crystal, symmetry, case, method, calculated band gap [eV], measured
Sc2InGaN4, P3m1, +1.6% uniaxial strain along [0001], HSE06, 2.4, -
LiYRhBi, "F-43m, No. 216", -, vdW-DF, 0.0, -
fluorite-type PbF2, -, -, PBEsol0, 6.3, "band gap 5.0 eV (CaF2 type, approximate)"
RbLiWO4, "I-4, No. 82", -3.6% uniaxial strain parallel to [001], HSE06, 6.5, -
Ti3Ga, I4/mmm, -, r2SCAN+D3(BJ)-ATM, 0.0, -
Sc4Al3, "P6/mmm, No. 191", -, HSE06, 0.0, -
GeP2, Pa-3, at 8 GPa, r2SCAN, 0.0, -
VSiSb, "P4/nmm, No. 129", -, r2SCAN, 0.0, -
rhombohedral BaTiO3, -, +1.5% uniaxial strain parallel to [11-20], GW (G0W0@HSE06), 4.1, BaTiO3 (P4mm): band gap 3.2 eV (undoped)
ordered Zn0.75Cd0.25At2, "P-3m1, No. 164", -, HSE06+D3, 2.1, -
Cd3Hg2Te5, R3m, -, PBEsol+D3(BJ), 0.0, -
K2PbSe2O8, "R-3m, No. 166", -, r2SCAN, 4.3, -